Calculated properties

Calculations on I4/mcm Zr2Ni(101) on P-421c Pd4S(001) with r2SCAN+rVV10 yield a work of separation of 4.98 J/m^2, a minimum interfacial distance of 2.56 Å and a contact potential difference (CPD) of -1.17 eV. Calculations on a (0 1 0)-oriented Ag13Cu27 surface (space group P1, #1) with DFT (r2SCAN) yield a surface formation energy of 1.33 J/m^2. Calculations on a CoGa(110)/BP(110) stack with r2SCAN+rVV10 with HSE06 band edges (remark: this method failed a lab check: a barrier's change between two metals on one substrate) yield a φBn of 1.10 eV and a φBp of 0.851 eV. With r2SCAN+rVV10, we obtain for Pd3B(001) deposited on HfRu(110) a work of separation of 4.24 J/m^2, a minimum interfacial distance of 2.05 Å and a contact potential difference (CPD) of 0.482 eV. Calculations on TiSe2(0001) deposited on WC(10-11) with r2SCAN+rVV10 yield a work of separation of 1.62 J/m^2, a minimum interfacial distance of 2.52 Å and a contact potential difference (CPD) of 1.32 eV. Calculations on Hg2GeSe4(001)/SiGe(110) with r2SCAN+rVV10 with HSE06 band edges yield a band offset VBM(Hg2GeSe4) − VBM(SiGe) of -1.16 eV and a band offset CBM(Hg2GeSe4) − CBM(SiGe) of -1.05 eV. Calculations on Bi2O2Te(103) deposited on InGaP2(100) [zincblende (110)] with r2SCAN+rVV10 yield a work of separation of 0.711 J/m^2, a minimum interfacial distance of 1.94 Å and an interface dipole Δ of -0.688 eV. Calculations on P3121 GeO2(10-10) on Pnma NdBO3(100), fit 2 with r2SCAN+rVV10 yield a minimum interfacial distance of 1.50 Å. Calculations on NaCl(100)/Rb2Se(110) with r2SCAN+rVV10 with HSE06 band edges yield a band offset VBM(NaCl) − VBM(Rb2Se) of -3.03 eV and a band offset CBM(NaCl) − CBM(Rb2Se) of 1.02 eV. With r2SCAN+rVV10, we obtain for Sb(0001) deposited on NiPS3(001) (remark: this method failed a lab check: work of separation) a work of separation of 0.240 J/m^2. With r2SCAN+rVV10 with HSE06 band edges, we obtain for ε-GaSe(0001)/NaScO2(0001) a band offset VBM(GaSe) − VBM(NaScO2) of -0.826 eV and a band offset CBM(GaSe) − CBM(NaScO2) of -4.83 eV. Calculations on Ba3P4(010) deposited on Cu2MgSiS4(010) with r2SCAN+rVV10 yield a work of separation of 0.642 J/m^2, a minimum interfacial distance of 2.22 Å and an interface dipole Δ of -1.15 eV. Calculations on Te(10-10) deposited on BaS(100) with r2SCAN+rVV10 yield a work of separation of 0.414 J/m^2, a minimum interfacial distance of 2.89 Å and an interface dipole Δ of 1.12 eV. Calculations on YF3(010)/hexagonal BN(0001) with r2SCAN+rVV10 with HSE06 band edges yield a band offset VBM(YF3) − VBM(BN) of -4.12 eV and a band offset CBM(YF3) − CBM(BN) of 0.680 eV. With r2SCAN+rVV10, we obtain for hexagonal C(0001) deposited on ThCl4(100) a minimum interfacial distance of 3.48 Å and an interface dipole Δ of -0.215 eV. With r2SCAN+rVV10, we obtain for K2PtCl6(110) deposited on CuInSe2(110) a work of separation of 0.164 J/m^2, a minimum interfacial distance of 2.42 Å and an interface dipole Δ of 0.213 eV. With r2SCAN+rVV10 with HSE06 band edges, we obtain for Pnma PtSi(011) on F-43m InP(110) (remark: this method failed a lab check: a barrier's change between two metals on one substrate) a φBn of 0.447 eV and a φBp of 0.935 eV. Calculations on Fm-3m Al(100) on Cmcm NaAlF4(010) with r2SCAN+rVV10 with HSE06 band edges (remark: this method failed a lab check: a barrier's change between two metals on one substrate) yield a φBn of 3.73 eV and a φBp of 5.56 eV. Calculations on P42/m La2Pd2O5(100) on Pnma SrZnO2(001) with r2SCAN+rVV10 with HSE06 band edges yield a band offset VBM(La2Pd2O5) − VBM(SrZnO2) of 0.865 eV and a band offset CBM(La2Pd2O5) − CBM(SrZnO2) of -0.129 eV. Calculations on Pb(100) deposited on Sb2S3(100) with r2SCAN+rVV10 yield a minimum interfacial distance of 3.14 Å and an interface dipole Δ of -0.382 eV. Calculations on CaO(100) deposited on ScAlN2(110) [wurtzite (10-10)], coincidence cell 2 with r2SCAN+rVV10 yield a work of separation of 1.36 J/m^2, a minimum interfacial distance of 1.93 Å and an interface dipole Δ of -1.56 eV. Calculations on P4/mmm CoPt(001) on F-43m AlAs(100) with r2SCAN+rVV10 (remark: this method failed a lab check: work of separation) yield a work of separation of 3.05 J/m^2. With r2SCAN+rVV10, we obtain for a PdSe2/WTe2 heterobilayer an areal binding energy of 16.2 meV/Å², a d_interlayer of 3.51 Å and an interface dipole Δ of 0.140 eV. With DFT (r2SCAN), we obtain for Mo3Ta on amorphous HfO2 (remark: a learned potential made the glass; this method failed a lab check: effective work function on HfO₂) a Φm,eff of 3.88 eV. With r2SCAN+rVV10, we obtain for I-42m Cu2ZnGeSe4(101) on P63/mmc WS2(0001) a work of separation of 0.236 J/m^2, a minimum interfacial distance of 3.32 Å and an interface dipole Δ of -0.0328 eV. With r2SCAN+rVV10, we obtain for Zr3GeO8(001) deposited on GaGeTe(0001) a work of separation of 0.290 J/m^2, a minimum interfacial distance of 3.41 Å and an interface dipole Δ of 0.0720 eV. With r2SCAN with HSE06 band edges, we obtain for the Pt–AlP(110) interface (remark: this method failed a lab check: a barrier's change between two contacts on one III–V crystal; this method failed a lab check: a barrier's change between two nitrides or other such compounds on Si or Ge) a φBn of 0.927 eV and a φBp of 1.33 eV. With r2SCAN+rVV10 with HSE06 band edges, we obtain for hexagonal BN(0001)/Sc2Si2O7(110) a band offset VBM(BN) − VBM(Sc2Si2O7) of 1.74 eV and a band offset CBM(BN) − CBM(Sc2Si2O7) of 0.868 eV. With r2SCAN+rVV10, we obtain for ThSe2(100) deposited on RuSb2(110) a work of separation of 1.10 J/m^2, a minimum interfacial distance of 2.56 Å and an interface dipole Δ of 1.11 eV. Calculations on Pm-3m SrTiO3(100) on Pnma PbBi2S4(001) with r2SCAN+rVV10 yield a work of separation of 0.928 J/m^2, a minimum interfacial distance of 2.46 Å and an interface dipole Δ of -0.408 eV. With DFT (r2SCAN), we obtain for the a-SiO2/a-HfO2 heterostructure with a ternary oxide interlayer of 50 cation% Ca and 50 cation% Li (remark: a learned potential made the glass) a shift in threshold voltage of -0.984 V, a thickness increment Δt of 1.45 Å and an energy relative to the crystalline oxide, normalised per cation of -0.720 eV. With r2SCAN+rVV10 with HSE06 band edges, we obtain for BP(110)/Y2O3(110) a band offset VBM(BP) − VBM(Y2O3) of 2.81 eV and a band offset CBM(BP) − CBM(Y2O3) of -0.916 eV.